[harmonic transition-state theory on optB88-vdW//rev-vdW-DF2] reaction Al(N(CH3)2)3* → Al(N(CH3)2)2* + N(CH3)2* on Al/Sc-terminated Al3Sc(111) precovered with 3.4 N(CH3)2 per nm², cell cross-section 2.03 nm^2 (remark: the same calculation in rev-vdW-DF2 missed its lab check on clean surfaces' barriers; the layer rearranges into a higher form than its reference, and a lower one may exist; may be too fast, as any rise to the separated fragments isn't counted): log10 k_fwd (s⁻¹) at 200 °C = 3.5, log10 k_fwd (s⁻¹) at 300 °C = 4.6, log10 k_fwd (s⁻¹) at 400 °C = 5.3
[harmonic transition-state theory on RPBE//rev-vdW-DF2] reaction Ru(C6H6)(chd)* → Ru(cyclo[CH2CHCHCHCHCH])(C6H6)* + H* on Ru(10-11), chd: 1,3-cyclohexadiene: log10 k_fwd (s⁻¹) at 200 °C = 3.8, log10 k_fwd (s⁻¹) at 300 °C = 5.4, log10 k_fwd (s⁻¹) at 400 °C = 6.6, log10 of the reaction probability per incident gas molecule at 300 °C = -11.6
[harmonic transition-state theory on rev-vdW-DF2] conversion of adsorbed NH and O into adsorbed OH and N on Si-terminated HfSi(210) (axes b < c < a) (remark: this method missed its lab check on barriers): log10 of the forward rate coefficient in s⁻¹ per surface site at 200 °C, for unit coverages of the reactants = -5.1, log10 of the forward rate coefficient in s⁻¹ per surface site at 300 °C, for unit coverages of the reactants = -1.9, log10 of the forward rate coefficient in s⁻¹ per surface site at 400 °C, for unit coverages of the reactants = 0.3, log10 of the reverse rate coefficient in s⁻¹ per surface site at 300 °C, for unit coverages of the reacting species = 6.4
[harmonic transition-state theory on r²SCAN+rVV10//rev-vdW-DF2] dissociation of adsorbed CH3C(CH2)NC(CH2)NCH(CH2)CH2 into adsorbed CH2CH(CH2)NC(CH2)NC(CH2)CH2 and H on Ni/Si-terminated NiSi(010) (b < a < c setting) (remark: the same calculation in rev-vdW-DF2 missed its lab check on barriers): log10 k_fwd (s⁻¹) at 200 °C = 6.0, log10 k_fwd (s⁻¹) at 300 °C = 7.0, log10 k_fwd (s⁻¹) at 400 °C = 7.7, log10 of the reverse rate coefficient in s⁻¹ per surface site at 300 °C, for unit coverages of the reacting species = 4.7